DFT results

With HSE06, we obtain for a defect pair of a chlorine-on-oxygen substitution and a fluorine interstitial defect in monoclinic ZrO2 (charge -1, spin 1/2, on the O site with 3 Zr at a mean 2.09 Å, about C1 symmetry, nucleus: Zr with 6 O at 2.12 to 2.30 Å and 1 Cl at 2.48 Å, with the most spin) (remark: hardly checked against measurements for such a metal; much of the isotropic part may be the PAW potential's error; the isotropic part is numerically unsure by about 3 MHz; the orbital term is left out, and may be large; the isotropic part lacks core polarization) a ⁹¹Zr principal hyperfine coupling constant of smallest magnitude of 55.0 MHz, an intermediate-magnitude principal value of the ⁹¹Zr hyperfine tensor of 70.9 MHz and a ⁹¹Zr hyperfine interaction tensor eigenvalue of greatest magnitude of 98.0 MHz. Calculations on a defect pair of a gallium-on-hafnium substitution and an yttrium-on-zirconium substitution in ordered Hf0.5Zr0.5O2 (Pc) (polar orthorhombic phase, Hf and Zr in alternate (001) planes, charge -1, spin 1/2, about C1 symmetry, nucleus: Zr with 7 O at 2.00 to 2.30 Å, 3.15 Å from the atom with the most spin) with HSE06 (remark: this charge is never the stable one; the isotropic part is numerically unsure by about 3 MHz; the isotropic part lacks core polarization) yield a ⁹¹Zr principal hyperfine coupling constant of smallest magnitude of 2.04 MHz, an intermediate-magnitude principal value of the ⁹¹Zr hyperfine tensor of 2.33 MHz and a ⁹¹Zr hyperfine interaction tensor eigenvalue of greatest magnitude of 2.34 MHz. With HSE06, we obtain for a defect pair of a nitrogen-on-oxygen substitution and a zirconium-on-aluminum substitution in alpha-Al2O3 (charge -1, spin 1/2, about C1 symmetry, nucleus: Zr with 1 N at 2.06 Å and 5 O at 2.07 to 2.22 Å, part of the defect and with the most spin) (remark: hardly checked against measurements for such a metal; much of the isotropic part may be the PAW potential's error; the isotropic part is numerically unsure by about 3 MHz; the orbital term is left out, and may be large; the isotropic part lacks core polarization) a ⁹¹Zr principal hyperfine coupling constant of smallest magnitude of 104 MHz, an intermediate-magnitude principal value of the ⁹¹Zr hyperfine tensor of 117 MHz and a ⁹¹Zr hyperfine interaction tensor eigenvalue of greatest magnitude of 190 MHz.